TM run on GaAl2B2P3N2 (Imm2) (remark: doubtful: it includes the strain energy of another functional's geometry) finished: GaAl2B2N5–GaAl2B2P5 mixing energy (Imm2 endmembers as reference) = 392.2 meV per atom